Simulation summary

* ZnGaAlSe$_4$ (I$\bar{4}$): DFT-r2SCAN elastic stiffness C11 66.7 GPa, elastic stiffness C12 31.3 GPa, elastic stiffness C13 34.6 GPa, elastic stiffness C33 69.5 GPa, elastic stiffness C44 38.5 GPa, elastic stiffness C66 37.7 GPa